| compound | symmetry | system | theory | ionization potential [eV] |
|---|---|---|---|---|
| CuZn2AlSe4 | I-42m | (110) surface, ending in Zn2Se2 over CuAlSe2, from the bulk band edges | HSE | 6.06 |
| In₃GaN₄ | No. 8 | (111̄)-oriented surface, terminated by In₂N₂ over InGaN₂, from the bulk band edges | r²SCAN | 4.93 |
| GaO | P41212 | (100) surface, ending in GaO over Ga, from the bulk band edges | HSE | 7.32 |
| trigonal antimony triiodide | - | (101̄4)-oriented surface, terminated by I (out of SbI₂) over half a layer of I, SbI (out of SbI₂) and SbI₂, from the bulk band edges | HSE | 6.45 |
| Ba₂Ga₂SiO₇ | No. 4 | (100)-oriented surface, terminated by half a layer of Ba over O, from the bulk band edges | r²SCAN | 2.89 |
| AgZn₂AlS₄ | No. 121 | (110)-oriented surface, terminated by S over 2 Zn, from the bulk band edges | r²SCAN | 6.43 |
| Ag₂HgSnTe₂Se₂ | No. 5 | (001)-oriented surface, terminated by half a layer of Hg over Te, from the bulk band edges | r2SCAN+rVV10 | 5.13 |
| Ga7AlO12 | P-1 | (010) surface, ending in O over Ga, O, Ga, 2 O, Ga, O, Ga, O, O and Al, from the bulk band edges | r²SCAN | 7.84 |
| Rb2PtC2 | P-3m1 | (11-20) surface, ending in Rb2PtC2 over Rb2PtC2, from the bulk band edges | HSE | 2.96 |
| PF₅ (phosphorus pentafluoride) | No. 87 | (110)-oriented surface, terminated by F over F and PF, from the bulk band edges | r2SCAN+rVV10 | 10.55 |
| Ruddlesden-Popper Ba₄Zr₃S₁₀ | No. 139 | (100)-oriented surface, terminated by Ba₄Zr₃S₁₀ over Ba₄Zr₃S₁₀, from the bulk band edges | r2SCAN+rVV10 | 4.75 |
| MgCd7Te8 | F-43m | (110) surface, ending in MgCd3Te4 over Cd4Te4, from the bulk band edges | HSE | 5.82 |
| antifluorite magnesium germanide | No. 225 | (110)-oriented surface, terminated by half a layer of Mg₂Ge over Mg₂Ge, from the bulk band edges | HSE | 3.87 |
| Ba₅Ta₄O₁₅ | No. 164 | (011̄1)-oriented surface, terminated by BaO₂ over O, from the bulk band edges | r²SCAN | 5.99 |
| Ba6SrZr(BO3)6 | R-3 | (11-20) surface, ending in half a plane of Ba2O2 over Ba, from the bulk band edges | HSE | 4.67 |
| A-lanthanum oxide | - | (101̄0)-oriented surface, terminated by half a layer of O over LaO, from the bulk band edges | r²SCAN | 4.93 |
| Ca3Zr2O7 | Cmcm | (511) surface, ending in 5 O over 2 O, from the bulk band edges | HSE | 6.74 |
| ZrGeO₄ (zirconium germanate) | No. 141 | (100)-oriented surface, terminated by O over ZrGeO₂, from the bulk band edges | HSE | 8.95 |
| Ca₃SeS₂ | No. 164 | (101̄0)-oriented surface, terminated by Ca (out of CaS) over S (out of CaS) and CaSe, from the bulk band edges | HSE | 3.32 |
| BaRh₂Ge₄S₆ | No. 61 | (001)-oriented surface, terminated by GeS over Ge, from the bulk band edges | HSE | 5.60 |
| Na2Nb2(P2O7)3 | P63/m | (11-20) surface, ending in 4 O over 2 O (out of P2O2), half a plane of O, 2 P (out of P2O2) and P4O, from the bulk band edges | r²SCAN | 10.52 |
| TlCuHfSe3 | Cmcm | (010) surface, ending in half a plane of Tl over 2 Se, from the bulk band edges | r²SCAN | 3.92 |
| BiAlS₃ | No. 14 | (001)-oriented surface, terminated by S over Al, from the bulk band edges | r2SCAN+rVV10 | 6.13 |
| Ni₂FeO₂(BO₃) ludwigite | - | (001)-oriented surface, terminated by half a layer of Ni₃O₄ over NiFe₂O₆B₂, from the bulk band edges | r2SCAN+U | 5.90 |